Computed values

PET-OMat-S (machine-learned potential) gives a neutral sulfur-site vacancy (V_S) (site 4 of 4) in ordered W0.75Mo0.25SSe0.5Te0.5 [P3m1, No. 156] (36-atom simulation cell, with respect to the elemental phases) (remark: doubtful: it includes the strain energy of another functional's geometry) an energy of formation of 3.32 eV.